Formula, Space group, Functional, Result
tetragonal GaAu2AgSr, #119, r2SCAN, imaginary part of the interband dielectric function at 0.5 eV 65; imaginary part of the interband dielectric function at 0.75 eV 55; imaginary part of the interband dielectric function at 1 eV 37; imaginary part of the interband dielectric function at 1.25 eV 27; imaginary part of the interband dielectric function at 1.5 eV 19; imaginary part of the interband dielectric function at 2 eV 12
La4NiGa, C2/c, r2SCAN, imaginary part of the interband dielectric function at 0.5 eV 83; imaginary part of the interband dielectric function at 0.75 eV 58; imaginary part of the interband dielectric function at 1 eV 48; imaginary part of the interband dielectric function at 1.25 eV 40; imaginary part of the interband dielectric function at 1.5 eV 32; imaginary part of the interband dielectric function at 2 eV 21
InSc2C MAX phase, -, r2SCAN, imaginary part of the interband dielectric function at 0.5 eV 14; imaginary part of the interband dielectric function at 0.75 eV 26; imaginary part of the interband dielectric function at 1 eV 28; imaginary part of the interband dielectric function at 1.25 eV 17; imaginary part of the interband dielectric function at 1.5 eV 13; imaginary part of the interband dielectric function at 2 eV 12
orthorhombic Na3B20, #65, r2SCAN, imaginary part of the interband dielectric function at 0.5 eV 2.1; imaginary part of the interband dielectric function at 0.75 eV 9.5; imaginary part of the interband dielectric function at 1 eV 4.5; imaginary part of the interband dielectric function at 1.25 eV 1.7; imaginary part of the interband dielectric function at 1.5 eV 0.95; imaginary part of the interband dielectric function at 2 eV 0.46
orthorhombic Au2PtBa3, #65, r2SCAN, imaginary part of the interband dielectric function at 3 eV 9.2; imaginary part of the interband dielectric function at 5 eV 6.8
Hf5Rh4Zn, P4/mmm, r2SCAN, imaginary part of the interband dielectric function at 0.5 eV 66; imaginary part of the interband dielectric function at 0.75 eV 38; imaginary part of the interband dielectric function at 1 eV 25; imaginary part of the interband dielectric function at 1.25 eV 23; imaginary part of the interband dielectric function at 1.5 eV 22; imaginary part of the interband dielectric function at 2 eV 14
rhombohedral Rh2V3Ta3, #155, r2SCAN, imaginary part of the interband dielectric function at 0.5 eV 99; imaginary part of the interband dielectric function at 0.75 eV 79; imaginary part of the interband dielectric function at 1 eV 52; imaginary part of the interband dielectric function at 1.25 eV 50; imaginary part of the interband dielectric function at 1.5 eV 52; imaginary part of the interband dielectric function at 2 eV 43
orthorhombic In2BiSe4, #74, r2SCAN+rVV10, imaginary part of the interband dielectric function at 0.5 eV 6.7; imaginary part of the interband dielectric function at 0.75 eV 3.0; imaginary part of the interband dielectric function at 1 eV 1.3; imaginary part of the interband dielectric function at 1.25 eV 1.2; imaginary part of the interband dielectric function at 1.5 eV 2.0; imaginary part of the interband dielectric function at 2 eV 3.5
cubic GaMn4Hf, #216, r2SCAN, imaginary part of the interband dielectric function at 0.5 eV 82; imaginary part of the interband dielectric function at 0.75 eV 56; imaginary part of the interband dielectric function at 1 eV 47; imaginary part of the interband dielectric function at 1.25 eV 45; imaginary part of the interband dielectric function at 1.5 eV 43; imaginary part of the interband dielectric function at 2 eV 28
hexagonal Au3Rh2Hf3, #189, r2SCAN, imaginary part of the interband dielectric function at 3 eV 16; imaginary part of the interband dielectric function at 5 eV 9.4
AuGeSe3, C2/m, r2SCAN+rVV10, imaginary part of the interband dielectric function at 0.5 eV 0.39; imaginary part of the interband dielectric function at 0.75 eV 0.00; imaginary part of the interband dielectric function at 1 eV 0.21; imaginary part of the interband dielectric function at 1.25 eV 3.0; imaginary part of the interband dielectric function at 1.5 eV 7.8; imaginary part of the interband dielectric function at 2 eV 11
tetragonal BiAm2, #139, r2SCAN+rVV10, imaginary part of the interband dielectric function at 0.5 eV 39; imaginary part of the interband dielectric function at 0.75 eV 31; imaginary part of the interband dielectric function at 1 eV 17; imaginary part of the interband dielectric function at 1.25 eV 12; imaginary part of the interband dielectric function at 1.5 eV 10; imaginary part of the interband dielectric function at 2 eV 8.3
tetragonal SnGaMg6, #123, r2SCAN, imaginary part of the interband dielectric function at 3 eV 11; imaginary part of the interband dielectric function at 5 eV 1.6
monoclinic IrSn3S8, #12, r2SCAN+rVV10, imaginary part of the interband dielectric function at 3 eV 9.5; imaginary part of the interband dielectric function at 5 eV 8.6
tetragonal Al4Au4Ca, #137, r2SCAN, imaginary part of the interband dielectric function at 0.5 eV 91; imaginary part of the interband dielectric function at 0.75 eV 63; imaginary part of the interband dielectric function at 1 eV 44; imaginary part of the interband dielectric function at 1.25 eV 35; imaginary part of the interband dielectric function at 1.5 eV 23; imaginary part of the interband dielectric function at 2 eV 19
orthorhombic ErAsSe, #62, r2SCAN, imaginary part of the interband dielectric function at 0.5 eV 20; imaginary part of the interband dielectric function at 0.75 eV 25; imaginary part of the interband dielectric function at 1 eV 17; imaginary part of the interband dielectric function at 1.25 eV 21; imaginary part of the interband dielectric function at 1.5 eV 18; imaginary part of the interband dielectric function at 2 eV 14
tetragonal GaZn2Ni3, #123, r2SCAN, imaginary part of the interband dielectric function at 0.5 eV 50; imaginary part of the interband dielectric function at 0.75 eV 21; imaginary part of the interband dielectric function at 1 eV 16; imaginary part of the interband dielectric function at 1.25 eV 15; imaginary part of the interband dielectric function at 1.5 eV 15; imaginary part of the interband dielectric function at 2 eV 12
cubic Ga2Pd, #225, r2SCAN, imaginary part of the interband dielectric function at 0.5 eV 30; imaginary part of the interband dielectric function at 0.75 eV 23; imaginary part of the interband dielectric function at 1 eV 22; imaginary part of the interband dielectric function at 1.25 eV 13; imaginary part of the interband dielectric function at 1.5 eV 8.1; imaginary part of the interband dielectric function at 2 eV 6.5
hexagonal Au2Ca, #194, r2SCAN, imaginary part of the interband dielectric function at 3 eV 9.2; imaginary part of the interband dielectric function at 5 eV 4.7
tetragonal PtY2N2, #139, r2SCAN, imaginary part of the interband dielectric function at 3 eV 4.3; imaginary part of the interband dielectric function at 5 eV 7.1
orthorhombic GaRhMg3, #63, r2SCAN, imaginary part of the interband dielectric function at 0.5 eV 40; imaginary part of the interband dielectric function at 0.75 eV 34; imaginary part of the interband dielectric function at 1 eV 33; imaginary part of the interband dielectric function at 1.25 eV 34; imaginary part of the interband dielectric function at 1.5 eV 29; imaginary part of the interband dielectric function at 2 eV 20
cubic Fe2TaSc, #225, r2SCAN, imaginary part of the interband dielectric function at 3 eV 25; imaginary part of the interband dielectric function at 5 eV 14
tetragonal Rh4BaAs2, #136, r2SCAN, imaginary part of the interband dielectric function at 0.5 eV 44; imaginary part of the interband dielectric function at 0.75 eV 39; imaginary part of the interband dielectric function at 1 eV 37; imaginary part of the interband dielectric function at 1.25 eV 36; imaginary part of the interband dielectric function at 1.5 eV 36; imaginary part of the interband dielectric function at 2 eV 23
TmNiGa2, Cmcm, r2SCAN, imaginary part of the interband dielectric function at 3 eV 12; imaginary part of the interband dielectric function at 5 eV 9.4
Ti2CuZn, Fm-3m, r2SCAN, imaginary part of the interband dielectric function at 0.5 eV 32; imaginary part of the interband dielectric function at 0.75 eV 28; imaginary part of the interband dielectric function at 1 eV 19; imaginary part of the interband dielectric function at 1.25 eV 20; imaginary part of the interband dielectric function at 1.5 eV 19; imaginary part of the interband dielectric function at 2 eV 18
tetragonal Pt9TaY2, #123, r2SCAN, imaginary part of the interband dielectric function at 3 eV 23; imaginary part of the interband dielectric function at 5 eV 10
orthorhombic CoZr3B7, #63, r2SCAN, imaginary part of the interband dielectric function at 3 eV 14; imaginary part of the interband dielectric function at 5 eV 9.6
tetragonal Ni9Mn2Sc, #123, r2SCAN, imaginary part of the interband dielectric function at 3 eV 20; imaginary part of the interband dielectric function at 5 eV 8.3
tetragonal PdIrV2, #123, r2SCAN, imaginary part of the interband dielectric function at 0.5 eV 54; imaginary part of the interband dielectric function at 0.75 eV 58; imaginary part of the interband dielectric function at 1 eV 48; imaginary part of the interband dielectric function at 1.25 eV 40; imaginary part of the interband dielectric function at 1.5 eV 43; imaginary part of the interband dielectric function at 2 eV 35
rhombohedral TlFrH, #166, r2SCAN+rVV10, imaginary part of the interband dielectric function at 0.5 eV 14; imaginary part of the interband dielectric function at 0.75 eV 18; imaginary part of the interband dielectric function at 1 eV 15; imaginary part of the interband dielectric function at 1.25 eV 13; imaginary part of the interband dielectric function at 1.5 eV 10; imaginary part of the interband dielectric function at 2 eV 6.9
orthorhombic Pt4La3Ca3, #38, r2SCAN, imaginary part of the interband dielectric function at 0.5 eV 63; imaginary part of the interband dielectric function at 0.75 eV 44; imaginary part of the interband dielectric function at 1 eV 34; imaginary part of the interband dielectric function at 1.25 eV 28; imaginary part of the interband dielectric function at 1.5 eV 23; imaginary part of the interband dielectric function at 2 eV 9.5
orthorhombic RhTi2, #63, r2SCAN, imaginary part of the interband dielectric function at 0.5 eV 61; imaginary part of the interband dielectric function at 0.75 eV 45; imaginary part of the interband dielectric function at 1 eV 44; imaginary part of the interband dielectric function at 1.25 eV 44; imaginary part of the interband dielectric function at 1.5 eV 41; imaginary part of the interband dielectric function at 2 eV 23